DFT results

Compound	System	Method	Remark	Energy change on reactant adsorption (adsorbed minus separated) [eV]	Reaction energy with reactants and products at infinite separation [eV]	ΔE_rxn (separated reactants → separated products, best site found) [eV]	pre-desorption reaction energy E_rxn (vs. separated reactants) [eV]	ΔE_des (gaseous product) [eV]
α-cristobalite SiO₂(101) with a single-silanol density of 4.9 nm⁻²	reaction O-GaMe2* + iPrOH → O-GaMe(OiPr)* + CH4 (co-reactant's ligand exchange; following O-H* + GaMe3 → O-GaMe2* + CH4; the grafted Ga is bonded to one O and one OH of the surface), computational cell spanning 1.63 nm^2	RPBE//r2SCAN+rVV10	not checked against measurements	-0.23	-0.81	-0.90	-0.46	-0.35